First-principles data

When an S atom (in C2H5S; bonded to C, and to Hf of the surface) of reacted EtSH (split into C2H5S (on Hf) and H (on O)) on bare a-HfO$_{2}$ (adsorbed at a surface density of 0.84 × 10¹⁴ per cm²) is calculated with PBEsol ΔSCF on r²SCAN+rVV10 geometries (remark: not checked against measurements; one small patch, and a learned potential made the glass; other products may be lower), the S 2p3/2 binding energy minus that of S attached to H and C in gaseous CH3CH2SH is -2.65 eV.